Calculated properties

compound, system, theory, remark, κL at 200 K [W/m-K], κL at 400 K [W/m-K], κL at 600 K [W/m-K]
cubic BAs, "Cu interstitial (Cuᵢ), [defect] = 1×10²⁰ cm⁻³, q = +1, ignoring scattering from mobile carriers", r2SCAN + T-matrix and Boltzmann transport, this method missed its lab check on dopants that give free carriers, 209, 137, 109